compound; case; theory; remark; forward activation energy [eV]; activation energy for the reverse reaction, E_a,r [eV]; E_FS − E_IS [eV]
a C dangling bond (backed by three Si, a C adatom over a second-layer C) near the interface of SiO2 on the polar faces of 4H-SiC (model 2); 0.5 Å into the amorphous SiO2 from interface 1, the Si face, (0001), of 4H-SiC against SiO2, total charge 0, reaction: C• + H2 → C-H + H; DFT-HSE06; "one path at one site in one model; the released atom ends up bonded, not free; this method missed its lab check"; 0.21; 2.95; -2.74